First-principles data

Co(0001) (clean surface), ordered monolayer of the phosphonic acid C2H7O3P (R-PO(OH)2 → RPO3H* + ½ H2, R = ethyl), 4.76 × 10¹⁴ molecules/cm², 1 per cell by rev-vdW-DF2 (remark: not checked against measurements; uncertain by about 0.2 μB) => adsorption-induced change in the spin magnetic moment of the ferromagnetic slab 0.0 μB per molecule